{"formula": "wurtzite GaN", "sg": "P63mc", "case": "N monovacancy, charge 0, spin 1/2, about Cs symmetry, nucleus: Ga with 4 N at 1.94 to 1.96 Å, 6.05 Å from the atom with the most spin, mean of 2 alike", "xc": "DD-PBE0 on HSE06 geometries", "⁶⁹Ga quadrupole coupling constant [MHz]": 3.16, "Voronoi atomic spin population ρ [electrons]": 0.005}